First-principles data

Fe₄NiZnO₈ in R3m, no. 160 was studied in r²SCAN+U, where its field gradient Vzz (Zn) equals 0.85 ×10²¹ V/m², its field gradient's asymmetry (Zn) equals 0.00, its quadrupole coupling size (Zn) equals 2.50 MHz, its highest NQR line (Zn) equals 0.751 MHz, its field gradient Vzz (Ni) equals 1.10 ×10²¹ V/m² and its field gradient's asymmetry (Ni) equals 0.00. Zn₂Pt₃Sc₂ in C2/m, no. 12 was studied in r²SCAN, where its field gradient Vzz (Sc) equals 3.99 ×10²¹ V/m², its field gradient's asymmetry (Sc) equals 0.29, its quadrupole coupling size (Sc) equals 21.2 MHz, its highest NQR line (Sc) equals 4.51 MHz, its field gradient Vzz (Zn) equals -6.68 ×10²¹ V/m² and its field gradient's asymmetry (Zn) equals 0.41. Within r²SCAN, KAg3O2 in Ibam is found to have a field gradient Vzz (K) of 1.46 ×10²¹ V/m², a field gradient's asymmetry (K) of 0.43, a quadrupole coupling size (K) of 2.14 MHz, a highest NQR line (K) of 1.10 MHz, a field gradient Vzz (O) of -5.91 ×10²¹ V/m² and a field gradient's asymmetry (O) of 0.77. C₇H₁₃Cl₂Mo₂NO₆ in P-1, no. 2 was studied in r²SCAN+rVV10, where its field gradient Vzz (N) equals 1.82 ×10²¹ V/m², its field gradient's asymmetry (N) equals 0.32, its quadrupole coupling size (N) equals 0.899 MHz and its highest NQR line (N) equals 0.746 MHz.